Simulation summary

HfZrGa2 (space group I-4m2) | MACE-MPA-0 (machine-learned potential) | atomic volume: 19 Å³/atom
Hf2Ni4ZnGa (space group P-3m1) | r²SCAN+rVV10 | atomic volume: 14 Å³/atom
RhCu4Zn5 (space group P4/mmm) | r2SCAN | atomic volume: 13 Å³/atom
NbVMo2B4 (space group Amm2) | PBEsol | atomic volume: 10 Å³/atom
ordered HfPtZn0.25Cd0.75 (space group P-1) | PBEsol | atomic volume: 18 Å³/atom
Si4CSn3 (space group Cm) | r2SCAN | atomic volume: 21 Å³/atom
Ti2V10Cr3Mo (space group Pmmm) | HSE06 | atomic volume: 13 Å³/atom
ordered Ta0.5Nb2.5Se12I (space group Cccm) | PBEsol | atomic volume: 26 Å³/atom
Zn3TeS2 (space group Cmc2_1) | PET-OMAD-S (machine-learned potential) | atomic volume: 22 Å³/atom
Cs2RbNa15As6 (space group P31m) | r2SCAN | atomic volume: 30 Å³/atom
Y3GeC (space group Cmcm) | PBEsol | atomic volume: 21 Å³/atom
Sc5RuAl4 (space group P4/mmm) | PBEsol | atomic volume: 18 Å³/atom